Computed values

crystal  symmetry  case  functional  remark  result
beta-SiC  -  cadmium atom occupying a silicon lattice site, 1 in 27  r²SCAN  -  ΔE_sub 5.99 eV
AlTiTaO₆  P4₂nm, no. 102  (100)-oriented surface, 4.6 Å film  HSE  -  computed smallest direct gap 4.977 eV
Zr₂ZnSi  Amm2, no. 38  neutral silicon vacancy, 28-atom cell, from the pure elements  HSE  doubtful: it includes the strain energy of another functional's geometry  formation enthalpy 3.84 eV
LaYRuPd  F-43m  (110) surface, 4.9 Å film  HSE  -  work function φ 2.94 eV
IrSnTe₄  C2/m, no. 12  -  GGA-PBEsol  -  ΔE_f -0.23 eV per atom
KAgZrF₆  P312, no. 149  bromine atom occupying a fluorine lattice site, 8.33% Br  PBEsol0  -  computed largest E_g near the Fermi energy 5.473 eV; computed energy of the lowest unoccupied state relative to the highest occupied state 5.473 eV
MnSb₂O₆  P-31m, no. 162  (11-20)-oriented surface, 5.2 Å film  r²SCAN  doubtful: the cell's symmetry or starting geometry may have kept it from a lower structure  conduction band minimum below the vacuum level 5.97 eV
Mg₂SeI₂  -  neutral magnesium vacancy in a sheet, 35-atom cell  GGA-PBEsol  -  work function φ 6.17 eV